First-principles data

r2SCAN run on HfCoRuGa [F-43m] finished: Hf-5d N(E_F) per eV per Hf atom = 0.038, Co-3d N(E_F) per eV per Co atom = 0.15, Ru-4d N(E_F) per eV per Ru atom = 0.095, Ga-4s N(E_F) per eV per Ga atom = 0.00, Ga-4p N(E_F) per eV per Ga atom = 0.015
r2SCAN+SOC run on Bi(SO4)F [Pnma] finished: VB spin splitting = 0.00 meV, valence-band spin-splitting coefficient α = 0.00 eV Å, conduction band spin-splitting energy = 0.00 meV, linear spin-splitting coefficient of the conduction band = 0.00 eV Å
r2SCAN run on HfTiB4 [P6/mmm] finished: per-atom electron population of the occupied Hf(5d) states = 3.0, band center ε_5d − E_F of occupied Hf states = -4.25 eV, per-atom electron population of the occupied Ti(3d) states = 2.9, band center ε_3d − E_F of occupied Ti states = -3.36 eV, per-atom electron population of the occupied B(2p) states = 2.5, band center ε_2p − E_F of occupied B states = -5.32 eV
r2SCAN run on W2Mo9 [C2/m] finished: CIELAB lightness = 81, CIELAB a* = 1, CIELAB b* = -1, colour coordinate C* (CIELAB) = 2
r2SCAN run on Mg3Pt [P63cm] finished: per-atom electron population of the occupied Pt(5d) states = 9.5, band center ε_5d − E_F of occupied Pt states = -3.43 eV
r2SCAN+rVV10 run on HgBiAs [P3m1] finished: maximum ρλ over the transport axes = 25.3 ×10⁻¹⁶ Ω m²
r2SCAN run on Sc4Ir7Ge6 [Im-3m] finished: bulk modulus B_0 = 193 GPa
r2SCAN run on La2Sc2Ge2C [I4/mmm] finished: magnitude of the Sc quadrupole coupling constant = 56.1 MHz, highest zero-field quadrupole resonance frequency of the Sc nuclei = 12.0 MHz, electric field gradient V_zz at Ge = 0.02 ×10²¹ V/m², electric field gradient V_zz at C = 0.62 ×10²¹ V/m², EFG asymmetry parameter η at the C site = 0.00